- 2H epsilon-GaSe: PET-MAD-S 1.6+D3(BJ) (machine-learned potential) elastic modulus C44 9.10 GPa; vs experiment: C44 12.5 GPa (ε, neutron scattering)